{"compound": "zinc-blende GaP", "space_group": "F-43m", "system": "Cr on Ga's site, charge -2, spin 5/2, about Td symmetry, nucleus: P with 4 Ga at 2.35 to 2.37 Å, 5.97 Å from the atom with the most spin, mean of 12 alike", "method": "r²SCAN on HSE06 geometries", "local spin population from Voronoi analysis [electrons]": 0.014}
{"compound": "zinc-blende InP", "space_group": "F-43m", "system": "N on P's site next to P on In's site, charge +1, spin 1/2, about C3v symmetry, nucleus: In with 4 P at 2.55 to 2.56 Å, 4.43 Å from the atom with the most spin, mean of 3 alike", "method": "r²SCAN on HSE06 geometries", "remark": "this charge is never the stable one", "local spin population from Voronoi analysis [electrons]": -0.001}
{"compound": "m-hafnia", "system": "tantalum–tin defect pair (Ta_Hf–Sn_Hf), charge 0, spin 1/2, about C1 symmetry, nucleus: O with 1 Ta at 2.10 Å, 2 Hf at 2.14 to 2.23 Å and 1 Sn at 2.41 Å, 2.41 Å from the atom with the most spin", "method": "r²SCAN on HSE06 geometries", "remark": "this charge is never the stable one", "local spin population from Voronoi analysis [electrons]": 0.047}
{"compound": "silicon (Si)", "system": "tellurium–boron defect pair (Te_Si–B_Si), charge 0, spin 1/2, about Cs symmetry, nucleus: Si with 4 Si at 2.36 Å, 5.8 Å from the atom with the most spin, mean of 2 alike", "method": "r²SCAN on HSE06 geometries", "remark": "the cell is far too small for this state; sensitive to the k-mesh", "local spin population from Voronoi analysis [electrons]": 0.006}
{"compound": "cubic Y2O3", "space_group": "Ia-3", "system": "Cu on Y's site, charge +1, spin 1/2, on the Y site with 6 O at a mean 2.28 Å, about C1 symmetry, nucleus: Y with 6 O at 2.21 to 2.44 Å, 2.33 Å from the atom with the most spin", "method": "PBEsol on HSE06 geometries", "local spin population from Voronoi analysis [electrons]": -0.007}
{"compound": "ordered Hf0.5Zr0.5O2", "space_group": "Pc", "system": "silicon–aluminum defect pair (Si_Hf–Al_Hf), polar orthorhombic phase, Hf and Zr in alternate (001) planes, charge 0, spin 1/2, about C1 symmetry, nucleus: Hf with 7 O at 2.05 to 2.37 Å, 3.6 Å from the atom with the most spin", "method": "PBEsol on HSE06 geometries", "remark": "a lower, rearranged state exists", "local spin population from Voronoi analysis [electrons]": 0.003}
{"compound": "zirconium orthosilicate (ZrSiO4)", "space_group": "I4_1/amd", "system": "hydrogen–fluorine defect pair (H_i–F_O), charge +1, spin 1/2, about C1 symmetry, nucleus: F with 1 Si at 1.66 Å and 2 Zr at 2.35 to 2.54 Å, part of the defect, 2.35 Å from the atom with the most spin", "method": "r²SCAN on HSE06 geometries", "remark": "this charge is never the stable one", "local spin population from Voronoi analysis [electrons]": 0.032}
{"compound": "m-zirconium dioxide", "system": "titanium–germanium defect pair (Ti_Zr–Ge_Zr), charge +1, spin 1/2, about C1 symmetry, nucleus: Ti with 7 O at 1.84 to 2.44 Å, part of the defect, 2.02 Å from the atom with the most spin", "method": "HSE", "remark": "a lower, rearranged state exists", "local spin population from Voronoi analysis [electrons]": -0.034, "N_s↑ − N_s↓ in the atom's PAW sphere [electrons]": -0.002, "N_p↑ − N_p↓ in the atom's PAW sphere [electrons]": -0.003, "integrated d spin density inside the atomic PAW sphere [electrons]": -0.030}